Simulation summary

Task: estimate the r2SCAN+rVV10 result for wurtzite Al0.67Sc0.33N alloyed with Ga at 8.33% of the cation sites ((0001)-oriented film at +2% biaxial strain, single Al28Sc16Ga4N48 special quasirandom structure).
Answer: mean in-plane Born effective charge of N (plane normal to c) -2.77 e and average Born effective charge of N, ∥ c -3.00 e

Task: estimate the r2SCAN+rVV10 result for wz-AlN:Ca,Ge with 12.5% Ca and 12.5% Ge as percentages of all cation sites (zero external stress, random alloy modelled by one Al36Ca6Ge6N48 SQS).
Answer: mean in-plane Born effective charge of N (plane normal to c) -2.58 e and average Born effective charge of N, ∥ c -2.68 e

Task: estimate the r2SCAN+rVV10 result for wurtzite Al0.75Sc0.25N alloyed with Y at 16.7% of the cation sites ((0001)-oriented film at -3% biaxial strain, single Al28Sc12Y8N48 special quasirandom structure).
Answer: mean in-plane Born effective charge of N (plane normal to c) -2.84 e and average Born effective charge of N, ∥ c -2.94 e

Q: What does r2SCAN+rVV10 give for wurtzite Ga0.75Sc0.25N alloyed with B at 16.7% of the cation sites (zero external stress, random alloy modelled by one Ga28Sc12B8N48 SQS)?
A: The mean in-plane Born effective charge of N (plane normal to c) is -2.75 e and the average Born effective charge of N, ∥ c is -2.86 e.

Q: What does r2SCAN+rVV10 give for wurtzite Al0.67Sc0.33N with Mg on 12.5% of the cation sites and compensating vacancies on 4.17% of the N sites (stress-free, one quasi-random Al26Sc16Mg6N46 cell)?
A: The mean in-plane Born effective charge of N (plane normal to c) is -2.73 e and the average Born effective charge of N, ∥ c is -2.94 e.

Q: What does r2SCAN+rVV10 give for wurtzite Al0.67Sc0.33N alloyed with La at 16.7% of the cation sites ((0001)-oriented film at 0% biaxial strain, single Al24Sc16La8N48 special quasirandom structure)?
A: The mean in-plane Born effective charge of N (plane normal to c) is -3.02 e and the average Born effective charge of N, ∥ c is -3.13 e.

Task: estimate the r2SCAN+rVV10 result for wz-GaN:Li,Ti with 12.5% Li and 25% Ti as percentages of all cation sites (zero external stress, random alloy modelled by one Ga30Ti12Li6N48 SQS).
Answer: mean in-plane Born effective charge of N (plane normal to c) -2.76 e and average Born effective charge of N, ∥ c -2.96 e

Task: estimate the r2SCAN+rVV10 result for wz-AlN containing Mg and Hf at overall cation-site fractions of 25% and 25%, with both dopants limited to every other (0001) cation layer (Al24Mg12Hf12N48 periodic cell, no epitaxial constraint, relaxed lattice).
Answer: mean in-plane Born effective charge of N (plane normal to c) -2.68 e and average Born effective charge of N, ∥ c -2.85 e

Task: estimate the r2SCAN+rVV10 result for AlN in the wurtzite structure with 25% Mg and 25% Zr cation substitution in the form of all-dopant cation columns along the c direction (Al24Mg12Zr12N48 periodic cell, no epitaxial constraint, relaxed lattice).
Answer: mean in-plane Born effective charge of N (plane normal to c) -2.74 e and average Born effective charge of N, ∥ c -3.00 e

Task: estimate the r2SCAN+rVV10 result for wz-GaN:Sr,Ge with 16.7% Sr and 16.7% Ge as percentages of all cation sites (zero external stress, random alloy modelled by one Ga32Sr8Ge8N48 SQS).
Answer: mean in-plane Born effective charge of N (plane normal to c) -2.72 e and average Born effective charge of N, ∥ c -2.79 e

Task: estimate the r2SCAN+rVV10 result for wz-GaN:Zn,W with 6.25% Zn and 2.08% W as percentages of all cation sites (zero external stress, random alloy modelled by one Ga44Zn3WN48 SQS).
Answer: mean in-plane Born effective charge of N (plane normal to c) -2.63 e and average Born effective charge of N, ∥ c -2.78 e

Q: What does r2SCAN+rVV10 give for wurtzite AlN with Sr on 12.5% of the cation sites and Si on 12.5% of the cation sites (stress-free, one quasi-random Al36Sr6Si6N48 cell)?
A: The mean in-plane Born effective charge of N (plane normal to c) is -2.62 e and the average Born effective charge of N, ∥ c is -2.71 e.

Task: estimate the r2SCAN+rVV10 result for wz-GaN:Mg,Zr with 8.33% Mg and 8.33% Zr as percentages of all cation sites ((0001)-oriented film at 0% biaxial strain, single Ga40Mg4Zr4N48 special quasirandom structure).
Answer: mean in-plane Born effective charge of N (plane normal to c) -2.69 e and average Born effective charge of N, ∥ c -2.86 e

Q: What does r2SCAN+rVV10 give for wurtzite AlN with Zn on 16.7% of the cation sites and Si on 16.7% of the cation sites (stress-free, one quasi-random Al32Zn8Si8N48 cell)?
A: The mean in-plane Born effective charge of N (plane normal to c) is -2.54 e and the average Born effective charge of N, ∥ c is -2.68 e.

Q: What does r2SCAN+rVV10 give for wz-GaN:Ca,Ti with 16.7% Ca and 16.7% Ti as percentages of all cation sites ((0001)-oriented film at 0% biaxial strain, single Ga32Ca8Ti8N48 special quasirandom structure)?
A: The mean in-plane Born effective charge of N (plane normal to c) is -2.79 e and the average Born effective charge of N, ∥ c is -2.90 e.

Q: What does r2SCAN+rVV10 give for wz-AlN:Zn,Ti with 8.33% Zn and 8.33% Ti as percentages of all cation sites ((0001)-oriented film at +3% biaxial strain, single Al40Zn4Ti4N48 special quasirandom structure)?
A: The mean in-plane Born effective charge of N (plane normal to c) is -2.61 e and the average Born effective charge of N, ∥ c is -2.87 e.